DFT results

crystal  space group  system  functional  remark  net magnetization [μB per atom]
NiAgF4  Cmmm  -  DFT (r2SCAN)  -  0.17
NiFeB2  Amm2  under uniaxial strain of +2.4% in the [010] direction  DFT (LDA)  doubtful  0.12